{"compound": "α-quartz GeO2", "space_group": "P3121", "system": "vacancy of Ge next to a vacancy of O, charge +1, spin 1/2, about C1 symmetry, nucleus: Ge with 4 O at 1.74 to 1.75 Å, 4.42 Å from the atom with the most spin", "method": "DD-PBE0 on HSE06 geometries", "nuclear quadrupole coupling constant CQ of ⁷³Ge [MHz]": 7.12, "net spin within the atom's Voronoi cell [electrons]": 0.000}
{"compound": "2H-AlN", "system": "defect pair of a hydrogen interstitial and germanium substituting for aluminum, charge -1, spin 1/2, about Cs symmetry, nucleus: Ge with 1 H at 1.66 Å and 3 N at 2.01 to 2.10 Å, part of the defect and with the most spin", "method": "r²SCAN on HSE06 geometries", "remark": "this charge is never the stable one", "nuclear quadrupole coupling constant CQ of ⁷³Ge [MHz]": 30.6, "net spin within the atom's Voronoi cell [electrons]": 0.297}